Task: estimate the r2SCAN+rVV10 result for KGaSe3 [P1].
Answer: shortest Se–Se distance 2.38 angstrom, minimum gallium–selenium bond distance d_min 2.39 angstrom and minimum potassium–selenium bond distance d_min 3.30 angstrom

Task: estimate the r2SCAN meta-GGA result for ZrPd₆Au₅ [Cmmm].
Answer: minimum palladium–gold bond distance d_min 2.79 angstrom and minimum zirconium–palladium bond distance d_min 2.79 angstrom

Q: What does r2SCAN meta-GGA give for Ag3PuBr2F6 [C2/m]?
A: The minimum plutonium–fluorine bond distance d_min is 2.08 angstrom, the minimum silver–fluorine bond distance d_min is 2.51 angstrom and the minimum silver–bromine bond distance d_min is 2.57 angstrom.

Task: estimate the r2SCAN meta-GGA result for Nb₂Mn₃Ni [P6₃/mmc].
Answer: shortest Mn–Mn distance 2.43 angstrom, minimum manganese–nickel bond distance d_min 2.47 angstrom and minimum niobium–manganese bond distance d_min 2.87 angstrom

Q: What does r2SCAN meta-GGA give for Mg₂HfTaN₄ [P2/m]?
A: The minimum tantalum–nitrogen bond distance d_min is 2.14 angstrom, the minimum hafnium–nitrogen bond distance d_min is 2.19 angstrom and the minimum magnesium–nitrogen bond distance d_min is 2.21 angstrom.

Task: estimate the r2SCAN meta-GGA result for BeCrCm₃S₇ [P6₃].
Answer: minimum beryllium–sulfur bond distance d_min 2.11 angstrom, minimum chromium–sulfur bond distance d_min 2.40 angstrom and shortest Cm–S bond length 2.71 angstrom

Task: estimate the r2SCAN meta-GGA result for Hf₂Zr₂Ti₃ [C2/m].
Answer: minimum zirconium–titanium bond distance d_min 2.80 angstrom and minimum hafnium–titanium bond distance d_min 2.88 angstrom

Q: What does r2SCAN meta-GGA give for ZnIn₇ [Fm3̄m]?
A: The shortest In–In distance is 3.28 angstrom and the minimum zinc–indium bond distance d_min is 3.28 angstrom.

Q: What does r2SCAN meta-GGA give for MoPt [Amm2]?
A: The shortest Mo–Mo distance is 2.74 angstrom, the minimum molybdenum–platinum bond distance d_min is 2.74 angstrom and the shortest Pt–Pt distance is 2.75 angstrom.

Task: estimate the r2SCAN+rVV10 result for Y₄In₃Te₈ [C2/m].
Answer: minimum yttrium–tellurium bond distance d_min 3.04 angstrom and minimum indium–tellurium bond distance d_min 3.12 angstrom

Q: What does r2SCAN meta-GGA give for Sr₂Ni₁₂P₇ [P6̄]?
A: The minimum nickel–phosphorus bond distance d_min is 2.14 angstrom and the minimum strontium–phosphorus bond distance d_min is 2.93 angstrom.

Task: estimate the r2SCAN meta-GGA result for Ag₄ZnAl₂ [R3̄m].
Answer: minimum silver–aluminum bond distance d_min 2.63 angstrom and minimum silver–zinc bond distance d_min 2.73 angstrom

Task: estimate the r2SCAN meta-GGA result for CoSc₂RhTe₂ [Pm].
Answer: minimum cobalt–scandium bond distance d_min 2.59 angstrom, minimum cobalt–tellurium bond distance d_min 2.60 angstrom, minimum scandium–rhodium bond distance d_min 2.66 angstrom and minimum rhodium–tellurium bond distance d_min 2.69 angstrom

Q: What does r2SCAN meta-GGA give for Zn₂Ga [I4/mmm]?
A: The shortest Zn–Zn distance is 2.45 angstrom and the minimum zinc–gallium bond distance d_min is 2.47 angstrom.

Task: estimate the r2SCAN+rVV10 result for LaZrSb [P4/nmm].
Answer: minimum zirconium–antimony bond distance d_min 3.03 angstrom and minimum lanthanum–antimony bond distance d_min 3.27 angstrom

Q: What does r2SCAN meta-GGA give for ZrMn₆AlSn₅ [P6̄m2]?
A: The minimum manganese–aluminum bond distance d_min is 2.66 angstrom, the minimum manganese–tin bond distance d_min is 2.70 angstrom and the minimum zirconium–tin bond distance d_min is 2.98 angstrom.

Q: What does r2SCAN meta-GGA give for Lu₄(Te₄O₁₀)(SO₄)₄ [P1̄]?
A: The minimum sulfur–oxygen bond distance d_min is 1.47 angstrom, the minimum tellurium–oxygen bond distance d_min is 1.81 angstrom and the minimum lutetium–oxygen bond distance d_min is 2.08 angstrom.

Task: estimate the r2SCAN+rVV10 result for KLaSiSe₄ [P2₁].
Answer: minimum silicon–selenium bond distance d_min 2.24 angstrom, minimum lanthanum–selenium bond distance d_min 3.02 angstrom and minimum potassium–selenium bond distance d_min 3.35 angstrom

Task: estimate the r2SCAN meta-GGA result for Sc₅HfNi₆ [Immm].
Answer: minimum hafnium–nickel bond distance d_min 2.66 angstrom and minimum scandium–nickel bond distance d_min 2.70 angstrom

Q: What does r2SCAN meta-GGA give for Ag₃PS₃ [P2₁/c]?
A: The minimum phosphorus–sulfur bond distance d_min is 2.13 angstrom and the minimum silver–sulfur bond distance d_min is 2.43 angstrom.

Task: estimate the r2SCAN+U result for SrCrF6 [R-3].
Answer: minimum chromium–fluorine bond distance d_min 1.83 angstrom and minimum strontium–fluorine bond distance d_min 2.44 angstrom

Task: estimate the r2SCAN meta-GGA result for VMoNi₄ [C2/m].
Answer: shortest Ni–Ni distance 2.50 angstrom, minimum vanadium–nickel bond distance d_min 2.50 angstrom and minimum molybdenum–nickel bond distance d_min 2.52 angstrom

Task: estimate the r2SCAN meta-GGA result for Al₁₆Si₂B₆O₃₇ [C2/m].
Answer: minimum boron–oxygen bond distance d_min 1.35 angstrom, minimum silicon–oxygen bond distance d_min 1.61 angstrom and minimum aluminum–oxygen bond distance d_min 1.73 angstrom

Q: What does r2SCAN+rVV10 give for C11H10N2 [P-1]?
A: The minimum carbon–hydrogen bond distance d_min is 1.07 angstrom, the shortest C–C distance is 1.20 angstrom and the minimum carbon–nitrogen bond distance d_min is 1.30 angstrom.